According to GGA-PBEsol, CdZn2SeTe2 [P3m1] has a wavenumber of the lowest-lying optical phonon at the Brillouin zone centre (negative if imaginary) of 29.20 cm^-1, an average κ_L at 300 K of 3.709 W m-1 K-1, a phonon thermal conductivity perpendicular to the c-axis at 300 K of 3.883 W m-1 K-1 and a κ_l,avg (300 K, no isotope scattering) of 3.777 W m-1 K-1.
At the r²SCAN level, PtIrGe [F4̄3m, #216] shows a wavenumber of the lowest-lying optical phonon at the Brillouin zone centre (negative if imaginary) of 165.7 cm^-1.
According to GGA-PBEsol, NiRbPF₆ [P3, #143] has a wavenumber of the lowest-lying optical phonon at the Brillouin zone centre (negative if imaginary) of 42.37 cm^-1.
According to PET-OMAD-S (machine-learned potential), CdO [I4/m] (+3.6% uniaxial strain along [100], other dimensions held) has a wavenumber of the lowest-lying optical phonon at the Brillouin zone centre (negative if imaginary) of 44.58 cm^-1.
At the r²SCAN level, SnSi₃ [P4̄m2, #115] shows a wavenumber of the lowest-lying optical phonon at the Brillouin zone centre (negative if imaginary) of 108.0 cm^-1, an average κ_L at 300 K of 60.77 W m-1 K-1, a phonon thermal conductivity perpendicular to the c-axis at 300 K of 66.98 W m-1 K-1 and a κ_l,avg (300 K, no isotope scattering) of 68.04 W m-1 K-1.
According to r²SCAN, ZnK₃F₆ [P1̄, #2] (+3% biaxial strain in the (001) plane) has a wavenumber of the lowest-lying optical phonon at the Brillouin zone centre (negative if imaginary) of 36.02 cm^-1.
According to HSE06, PbAuAs [P3m1, #156] has a wavenumber of the lowest-lying optical phonon at the Brillouin zone centre (negative if imaginary) of 41.45 cm^-1.
According to r²SCAN+rVV10, NbSnSeTe3 [P3m1] has a wavenumber of the lowest-lying optical phonon at the Brillouin zone centre (negative if imaginary) of 11.51 cm^-1.
At the r²SCAN level, Ni3In [P63/mmc] (-2.4% uniaxial strain along [1-100], other dimensions held) shows a wavenumber of the lowest-lying optical phonon at the Brillouin zone centre (negative if imaginary) of 87.90 cm^-1.
At the GGA-PBEsol level, CoSnO2 [P63/mmc] (on the lattice of CrSnO2) shows a wavenumber of the lowest-lying optical phonon at the Brillouin zone centre (negative if imaginary) of 39.58 cm^-1.
According to r²SCAN, In₄HgSb₄Se [R3m, #160] has a wavenumber of the lowest-lying optical phonon at the Brillouin zone centre (negative if imaginary) of 18.25 cm^-1.
At the Stillinger-Weber (force field) level, Cd3ZnSTe3 [R3m] (+3% biaxial strain in the (11-20) plane, other dimensions held) shows a wavenumber of the lowest-lying optical phonon at the Brillouin zone centre (negative if imaginary) of 39.04 cm^-1.